DFT results

reaction Ru(C2H5)Cp(CO)2* → Ru(C2H4)Cp(CO)2* + H* on Ru(0001) precovered with 3.1 C2H5 per nm², lateral cell area: 1.59 nm² by harmonic transition-state theory on RPBE//rev-vdW-DF2 (remark: the barrier may be too high, as the path starts above the reactants' lowest state; may be too fast, as any rise to the separated fragments isn't counted) -> log10 γ (reaction probability per gas-phase collision with the surface, no blocking by the layer, 300 °C) -19.3
surface reaction NH3_ads → NH2_ads + H_ads on Mo(110) with 7.1 × 10¹⁴ cm⁻² of preadsorbed F, lateral cell area: 1.12 nm² by harmonic transition-state theory on r²SCAN+rVV10//rev-vdW-DF2 (remark: the same calculation in rev-vdW-DF2 missed its lab check on clean surfaces' barriers; the barrier may be too high, as the path starts above the reactants' lowest state; the layer rearranges into a higher form than its reference, and a lower one may exist; any barrier to entering the layer is left out) -> log10 γ (reaction probability per gas-phase collision with the surface, no blocking by the layer, 300 °C) -0.5